Computed values

Q: What does optB88-vdW//r2SCAN+rVV10 give for the reaction OctPO3H2 → C8H18O3P* + H* (by C-H scission; OctPO3H2 = octylphosphonic acid) on bare Cu(111) slab (1.48 nm² of surface per supercell) (remark: r2SCAN+rVV10 missed its lab check on barriers; crowded by its periodic images)?
A: The activation energy Ea referenced to the adsorbed state is 1.79 eV and the saddle-point energy relative to the isolated reactants is 0.10 eV.

Task: estimate the r2SCAN+rVV10 result for a restructured amorphous InGaZnO₄ surface bearing OH groups following uptake of 0.9 HCl per nm² (periodic surface cell, 1.16 nm² in area) (remark: a rebuilt layer, which a real surface needn't reach; from a provisional projection; one patch of a glass that a learned potential made).
Answer: initial-state average ICOHP of the back bonds to Zn left unbroken, for surface O that gains 1 added H neighbours -2.15 eV and bond-averaged ICOHP for intact back bonds from surface O with 1 added H to neighboring Zn, after modification -1.47 eV

Task: estimate the DFT-HSE06 result for B on N's site in wurtzite GaN (space group P63mc) (charge +4, B relaxed off the site, like an interstitial beside a vacancy) (remark: from a small supercell, whose images affect the defect strongly).
Answer: shortest B–N distance among the neighbors of B and of its initial site 1.49 Å, boron–nitrogen separation (2nd–3rd closest N atoms neighbouring B or its initial position) 1.50 Å, d(B–Ga) for the 3 closest Ga neighboring B or its starting site 2.26 Å, B–Ga distance (4th to 5th nearest Ga among the neighbors of B and of its initial site) 2.66 Å, d(B–Ga) for the 6th closest Ga atom among the neighbours of B and of its initial site 4.16 Å and d(B–Ga) for the 7th closest Ga atom among the neighbours of B and of its initial site 4.86 Å

Task: estimate the DFT-PBEsol result for wurtzite GaN with Gd on 8.33% of the cation sites ((0001) film at -1% biaxial strain, one quasi-random Ga44Gd4N48 cell, single domain) (remark: not checked against measurements).
Answer: elastic stiffness C11 314 GPa, elastic stiffness C12 139 GPa, elastic stiffness C13 109 GPa, elastic stiffness C33 332 GPa and elastic stiffness C44 77 GPa

Task: estimate the DD-r2SCAN result for a Co dopant on a Hf site (Co_Hf) in ordered Hf₀.₅Zr₀.₅O₂ (space group Pc, no. 7) (net spin moment: 3 μB for charge -2, 2 μB for charge -3) (remark: a real capture probably passes through an excited state; such barriers missed their lab check, and real ones can be far lower).
Answer: classical barrier for electron capture at charge state -2 (configuration-coordinate diagram) 0.14 eV

Task: estimate the r2SCAN+rVV10 result for the reaction In(acac)2* + F* + Sn(acac)2(g) → In(acac)3* + SnF(acac)(g) at a top In atom (originally bonded to 6 F) on (011̄2) InF₃ (periodic surface cell, 1.17 nm² in area) (remark: not checked against measurements; a state may be metastable; crowded by its periodic images).
Answer: reaction energy of the ligand's uptake 0.63 eV

Q: What does harmonic transition-state theory on optB88-vdW//rev-vdW-DF2 give for the reaction cyclo[CCCH2CH2CCH(O)CH2CH2]* + O* → cyclo[CCCH2CH2CH(O)CCHCH2]* + OH* on Ir(211) (remark: the same calculation in rev-vdW-DF2 missed its lab check on barriers)?
A: The log10(kf/s⁻¹) at 200 °C, per site at unit coverages is -4.4, the log10(kf/s⁻¹) at 300 °C, per site at unit coverages is -1.4, the log10(kf/s⁻¹) at 400 °C, per site at unit coverages is 0.8 and the log10 of the reverse reaction rate per site in s⁻¹ at unit coverages and 300 °C is -4.0.

Task: estimate the transition-state theory with Eckart tunneling on PW6B95-D3(BJ)//ωB97X-D3(BJ) result for the gas-phase ligand exchange Cu(iPr-amd) + Al(CH3)2Cl → CuCl + Al(iPr-amd)(CH3)2 (iPr-amd: N,N'-diisopropylacetamidinate) (remark: not checked against measurements; in ωB97M-V at 300 °C it's limited by collisions, so only an upper bound; overstated, as the saddle lies below the reactants; the pair may be trapped as a complex).
Answer: log₁₀[k∞(100 °C)/(cm³ molec⁻¹ s⁻¹)] -9.6, log₁₀[k∞(200 °C)/(cm³ molec⁻¹ s⁻¹)] -9.5, log₁₀[k∞(300 °C)/(cm³ molec⁻¹ s⁻¹)] -9.5 and log₁₀[k∞(400 °C)/(cm³ molec⁻¹ s⁻¹)] -9.4